Compound  Symmetry  Case  Method  Remark  Lowest principal value of the elastic dipole (positive if it expands the crystal) (charge -3, Fermi level at the valence band top) [eV]  Middle principal value of the elastic dipole (positive if it expands the crystal) (charge -3, Fermi level at the valence band top) [eV]  Highest principal value of the elastic dipole (positive if it expands the crystal) (charge -3, Fermi level at the valence band top) [eV]
wurtzite GaN  P63mc  In on Ga's site next to a vacancy of Ga, in the lowest form on its migration path  r2SCAN  a rival form or path lies close; not checked against measurements  11.5  12.0  18.4